- (100) S-Al2CuMg surface, Al2CuMg-terminated, with Al2CuMg beneath: DFT (r2SCAN) outer atoms move out from slab middle (Mg) -0.09 Å, outer atoms move out from slab middle (Cu) -0.06 Å, outer atoms move out from slab middle (Al) -0.01 Å
- (010) FeSc2Si2 surface in C2/m, FeSc2Si2-terminated, with FeSc2Si2 beneath: DFT (r2SCAN) outer atoms move out from slab middle (Fe) 0.00 Å